According to HSE06, Ba3Sc2Bi4 intermetallic (C2/m) has a ΔEf of -0.98 eV/atom.

According to LDA, SnSbO2Cl (Cmcm) (remark: doubtful: it includes the strain energy of another functional's geometry) has a ΔEf of -1.50 eV/atom.

At the HSE06+D3(BJ) level, tantalum(IV) selenide (TaSe2) (Cmce) (remark: doubtful: it includes the strain energy of another functional's geometry) shows a ΔEf of -0.87 eV/atom.

According to r2SCAN, Sc5PBiAs3 (Imm2) has a ΔEf of -1.43 eV/atom.